DFT results

r2SCAN predicts that a vacancy–Y defect pair (v_{O}–Y_{Hf}) in monoclinic HfO2 (net charge +1, at the O lattice position having 3 Hf atoms 2.04 to 2.14 Å away) (remark: such values missed their lab check, which had only other elements; the frozen core may make Hf's shifts 10 to 20% too large) has a Hf 4f EB(defective) − EB(pristine) in the initial-state picture for an atom 2.8 Å from the defect centre of 0.20 eV, a Hf 4f EB(defective) − EB(pristine) in the initial-state picture for an atom 3.2 Å from the defect centre of 0.40 eV, a Hf 4f EB(defective) − EB(pristine) in the initial-state picture for an atom 4.4 Å from the defect centre of 0.07 eV and a Hf 4f EB(defective) − EB(pristine) in the initial-state picture for an atom 5.2 Å from the defect centre of 0.44 eV.